Simulation summary

PBEsol run on ZrNbCN (P3m1, #156) finished: C13 = 147.9 GPa, C33 = 572.5 GPa, C44 = 125.1 GPa, intraband plasma frequency ω_p (isotropic average) = 3.644 eV, free-carrier plasma energy in the ab plane = 3.047 eV, c-axis Drude plasma frequency = 4.612 eV
LAK run on Ti2RuAl5 (P4/mmm) finished: average DOS within approximately ±0.2 eV of the Fermi level = 0.770 states/eV per atom
PBEsol run on NbRuN (P4/nmm, #129) finished: incompressibility = 308 GPa
PBEsol run on cubic ReO3 (Pm-3m, #221), uniaxially strained by -2.25% along [110], zero transverse strain (remark: doubtful) finished: average DOS within approximately ±0.2 eV of the Fermi level = 0.211 states/eV per atom